Simulation summary

BaSr4Ta2Nb2O15 (space group P3m1) by PBEsol (remark: doubtful) → hole mass (harmonic mean over directions) 1.534 m_e
HfWSn2Si4O16 (space group P-4m2, No. 115), neutral Hf-on-Si antisite (site 2 of 3), periodic cell with 24 atoms by rev-vdW-DF2 → density of states within about 0.4 eV of the Fermi level 0.187 states/eV per atom